Computed values

* (Zn, Mo)-codoped w-AlN with Zn on 37.5% and Mo on 12.5% of cation sites, stress-free, one quasi-random Al24Zn18Mo6N48 cell: DFT-HSE06 (remark: the same calculation in r2SCAN+rVV10 missed its lab check; the gap is narrow, which makes responses unsure; only r2SCAN+rVV10 found the lowest electronic state; an electronic state is unsure) electromechanical coupling coefficient k_t² 9.6 %
* GaN (wurtzite), Sc content 33.3% of cation sites, (0001) film at +2% biaxial strain, one quasi-random Ga32Sc16N48 cell: DFT (LDA) (remark: not checked against measurements) electromechanical coupling coefficient k_t² 21.6 %
* (Sr, Hf)-codoped w-GaN with Sr on 25% and Hf on 25% of cation sites, stress-free, one quasi-random Ga24Sr12Hf12N48 cell: DFT-PBEsol (remark: not checked against measurements) electromechanical coupling coefficient k_t² 10.8 %
* AlN (wurtzite), Lu content 16.7% of cation sites, (0001) film at +3% biaxial strain, one quasi-random Al40Lu8N48 cell: DFT-PBEsol (remark: the same calculation in r2SCAN+rVV10 missed its lab check) electromechanical coupling coefficient k_t² 24.6 %
* Al$_{0.67}$Sc$_{0.33}$N (wurtzite), La content 4.17% of cation sites, stress-free, one quasi-random Al30Sc16La2N48 cell: DFT-PBEsol (remark: the same calculation in r2SCAN+rVV10 missed its lab check) electromechanical coupling coefficient k_t² 21.7 %
* wurtzite Al$_{0.75}$Sc$_{0.25}$N doped with O (6.25% of anion sites), charge-compensated by cation vacancies (2.08% of cation sites), stress-free, one quasi-random Al35Sc12N45O3 cell: DFT-PBEsol (remark: the same calculation in r2SCAN+rVV10 missed its lab check) electromechanical coupling coefficient k_t² 15.7 %
* wurtzite AlN with Lu on 33.3% of the cation sites, (0001) film at +3% biaxial strain, one quasi-random Al32Lu16N48 cell: DFT-PBEsol (remark: the same calculation in r2SCAN+rVV10 missed its lab check) electromechanical coupling coefficient k_t² 30.9 %
* wz-AlN with Sc on 50% of all cation sites, ordered into alternate cation layers along c, stress-free, Al24Sc24N48 cell: r2SCAN+rVV10 (remark: this method missed its lab check; functionals disagree widely) electromechanical coupling coefficient k_t² 14.8 %